According to r²SCAN, a (001)-oriented surface of CrB-type vanadium monoboride (slab thickness = 5.9 Å) has an E_vac − E_F of 4.0 eV.

According to GGA-PBEsol, ZrNb2 (Fd-3m) has a mean density of states in a window of roughly ±0.4 eV centred on E_F of 1.553 states/eV per atom.

According to vdW-DF-C09, the point defect V_{Te}[0] (next to 4 Zn) in trigonal Zn2CdTe3 (P3m1) (relative to the pure elements, supercell of 24 atoms) (remark: doubtful: it includes the strain energy of another functional's geometry) has an E_form of 3.7 eV.

At the GGA-PBEsol level, the point defect V_{Co}[0] in cubic cobalt (Fm-3m) (27-site supercell) shows a mean density of states in a window of roughly ±0.4 eV centred on E_F of 1.157 states/eV per atom, a spin polarisation of the electronic states near the Fermi level of -61.29 %, a net μ_spin per cell of 42.36 μ_B and a largest on-site spin moment of 1.723 μ_B.

According to GGA-PBE, Zr3SnGeC3 (R3m) has a mean atomic volume of 18 Å3/atom.

According to r²SCAN, the (110) surface of L10 NiFe (P4/mmm) (5.2 Å film) has a mean density of states in a window of roughly ±0.2 eV centred on E_F of 0.866 states/eV per atom, a spin polarisation of the electronic states near the Fermi level of -60.05 % and a largest on-site spin moment of 3.138 μ_B.

At the LDA level, a (100)-oriented surface of tetragonal Ba2Sb (I4/mmm) (slab thickness = 7.9 Å) shows an E_vac − E_F of 1.5 eV.

According to r²SCAN, a (100)-oriented surface of tetragonal Al5P2As3 (I-4m2) (slab thickness = 7.9 Å) has a surface energy γ of 0.9 J m-2.

According to rev-vdW-DF2, monoclinic SnHf2S6 (C2/m) has a m_e* of 0.59 m₀.

According to GGA-PBE, a (100)-oriented surface of tetragonal In2Ni (I4/mcm) (slab thickness = 9.5 Å) has an E_vac − E_F of 3.9 eV.

At the GGA-PBEsol level, a (110)-oriented surface of bcc iron (slab thickness = 12.0 Å) (remark: doubtful: it includes the strain energy of another functional's geometry) shows a surface energy γ of 2.9 J m-2. Experimentally, Fe (Im-3m) has a mean surface energy of 2.1 J/m² (generally measured just below the melting point).

At the GGA-PBE level, the (110) surface of CuAlTe2 (I-42d) (8.5 Å film) shows an ionization potential (IP) of 4.8 eV.

According to HSE, the point defect V_{Cd}[0] (site 6 of 6) in trigonal Cd6SSe4Te (P3m1) (36-site supercell) (remark: doubtful: the moment doesn't fit the electron count, so bands are partly filled on this k-mesh) has a calculated widest gap in the density of states around E_F of 1.151 eV, a calculated E_LUMO − E_HOMO of 0.000 eV, a net μ_spin per cell of 1 μ_B and a largest on-site spin moment of 0.230 μ_B.

According to GGA-PBE, the (101) surface of LaCo2As2 (I4/mmm) (11.4 Å film) has a surface energy γ of 1.0 J m-2.

According to GGA-PBEsol, the point defect Ba_{i}[0] in cubic Sr3Ba (Fm-3m) (barium-rich, 32 atoms/cell) has an E_form of 1.5 eV.

According to GGA-PBE, monoclinic InAlB4N6 (Cm) has a crystal density of 3.701 g/cm3, an average nearest-neighbor distance of 1.545 Å, a lattice constant a of 6.612 Å, a length of lattice vector b of 8.124 Å, a lattice parameter c of 4.722 Å and an angle between the a and c axes of the conventional cell of 107.9 °.

At the PBE+D3 level, Cs3RbCl2Br2 (I4/mmm) (remark: doubtful) shows a m_h* (harmonic average over directions) of 1.834 m₀.

At the HSE06@PBE level, K3Sb (P63/mmc) shows a calculated E_gap of 1.0 eV. As measured, K3Sb (P63/mmc) has a band gap of 1.1 eV (hexagonal, Na3As type, n-type).

At the GGA-PBEsol level, a (001)-oriented surface of osbornite (titanium nitride) (slab thickness = 14.9 Å) shows an E_vac − E_F of 3.0 eV. When TiN (Fm-3m) is measured, the work function is 3.75 eV.

According to GGA-PBE, the point defect O_{N} in rhombohedral Ti4C3N (R-3m) (sublattice concentration 1/4) has a lattice constant a of 3.055 Å, a lattice parameter c of 29.85 Å, a doped-site bond distance d_avg, averaged over the 6 nearest neighbours of 2.220 Å and a volume change per atom of 0.323 %.

According to PET-OMAD-S+D3(BJ) (machine-learned potential), a two-dimensional (2D) nanosheet of orthorhombic tantalum iridium telluride (Pmn21) (1L) has a cleaving energy of 1.0 J m-2.

At the GGA-PBEsol level, the point defect V_{Ti}[0] in trigonal TiZrHfN3 (P3m1) (24-site supercell) shows a mean density of states in a window of roughly ±0.4 eV centred on E_F of 0.294 states/eV per atom.

At the LDA level, C38-type manganese aluminum germanide shows a mean density of states in a window of roughly ±0.2 eV centred on E_F of 0.670 states/eV per atom, a spin polarisation of the electronic states near the Fermi level of -62.61 % and a largest on-site spin moment of 1.627 μ_B. Measurements on MnAlGe (P4/nmm) find an ordered moment of 1.7 μB (Cu2Sb type, for Mn, M(I) site).

According to WC, the point defect S_{N} (next to 3 Hf and 3 Zr) in trigonal Zr2HfCN2 (P3m1) (dopant: S, 25%) has a mean density of states in a window of roughly ±0.4 eV centred on E_F of 0.349 states/eV per atom.

At the HSE level, a slab cut parallel to the (11-20) plane of magnesium silicon arsenide (ca. 10 Å thick, in the ordered crystal's own setting, outermost As sites occupied by P) shows an ionization potential (IP) of 5.2 eV.

According to GGA-PBE, Hf2CoCuGe2 (R3m) has a m_e* of 0.48 m₀.

At the GGA-PBEsol level, tetragonal CrTi3N4 (P4/mmm) shows a mean atomic volume of 9 Å3/atom.

According to GGA-PBE, a (11-20)-oriented surface of rhombohedral Al2CS (R3m) (slab thickness = 8.5 Å) has an E_vac − E_F of 3.8 eV.

According to AM05, a (110)-oriented surface of tetragonal silicon diselenide (I-42d) (slab thickness = 10.0 Å) has an ionization potential (IP) of 6.1 eV.

According to r²SCAN, a (100)-oriented surface of monoclinic NiCoSi4 (C2/m) (slab thickness = 18.5 Å) has a mean density of states in a window of roughly ±0.2 eV centred on E_F of 0.180 states/eV per atom.

According to B3LYP, monoclinic HZO (P21/c) has a calculated E_gap of 5.7 eV.

According to PBE+D4, a (100)-oriented surface of tetragonal Al2BaTe4 (I422) (slab thickness = 8.5 Å) has an electron affinity χ of 3.4 eV.